Computed values

According to rev-vdW-DF2, the (1 0 0) CdZn4SeTe4 surface (space group Imm2) (4.3 Å thick) (remark: doubtful: it includes the strain energy of another functional's geometry) has a surface energy σ of 0.32 J/m2.
At the WC level, the (10-10) NaRhS2 surface (space group P-3m1) (9.3 Å thick) (remark: doubtful: it includes the strain energy of another functional's geometry) shows a surface energy σ of 0.81 J/m2.
At the r2SCAN+SOC level, the (11-20) surface of ScPt2Zn (space group P63/mmc) (10.6 Å film) (remark: doubtful: it includes the strain energy of another functional's geometry) shows a surface energy σ of 1.55 J/m2.
According to LDA, the (0 0 1) InAlSe2 surface (space group C2/c) (12.3 Å thick) (remark: doubtful: it includes the strain energy of another functional's geometry) has a surface energy σ of 0.54 J/m2.
At the LDA level, the (1 0 0) PtGeTe surface (space group Pca2_1) (12.5 Å thick) (remark: doubtful: it includes the strain energy of another functional's geometry) shows a surface energy σ of 1.09 J/m2.
According to PBEsol, the (010) surface of Sr6N2OF3 (space group C2/m) (5.6 Å film) has a surface energy σ of 1.00 J/m2.
According to PET-OMAD-S (machine-learned potential), the (0 1 0) surface plane of zinc titanium nitride (ZnTiN2) (space group Pna2_1) (9.7 Å thick) has a surface energy σ of 1.74 J/m2.
According to HSE06, the (1 0 0) TaFe2Pt surface (space group I-4m2) (3.7 Å thick) (remark: doubtful: it includes the strain energy of another functional's geometry) has a surface energy σ of 2.51 J/m2.